Calculations on Ca3Mg2Hg3 (P63/mcm) with r2SCAN, from the optical spectrum yield a Drude plasma frequency of 3.37 eV.
With r2SCAN, from the optical spectrum, we obtain for Ca<sub>2</sub>SbSe<sub>7</sub>Y<sub>6</sub> (P6<sub>3</sub>/mmc) a Drude plasma frequency of 3.08 eV.
With r2SCAN, from the optical spectrum, we obtain for FGe<sub>4</sub>In<sub>4</sub>O<sub>13</sub> (F-43m) a Drude plasma frequency of 2.46 eV.
With r2SCAN+rVV10, from the optical spectrum, we obtain for FHfRb<sub>2</sub>Te<sub>2</sub> (P-3m1) a Drude plasma frequency of 2.78 eV.